DFT results

Formula & Method & r2SCAN-calculated oxygen adsorption energy ΔE_O [eV] \\
\hline
D03 Fe$_{3}$Ge(110) & r²SCAN & -0.938 \\